Simulation summary

the aqueous conversion of [MoO3F(H2O)]⁻ (distorted trigonal bipyramidal, singlet) to [MoO3F]⁻ (tetrahedral, singlet), balanced by liquid water / r2SCAN-D4/SMD//B3LYP-D4 with no outer waters (remark: not checked against measurements) / standard Gibbs energy change at 25 °C: -12.5 kJ/mol
isolated F⁰–Ti⁰ atom pair, minimum-energy electronic state among those found / scalar-relativistic r2SCAN / energy of the next electron configuration found above the lowest (1.1 Å apart): 0.01 eV / energy of the next electron configuration found above the lowest (1.2 Å apart): 0.07 eV / energy of the next electron configuration found above the lowest (1.3 Å apart): 0.01 eV / energy of the next electron configuration found above the lowest (1.4 Å apart): 0.10 eV / energy of the next electron configuration found above the lowest (1.5 Å apart): 0.22 eV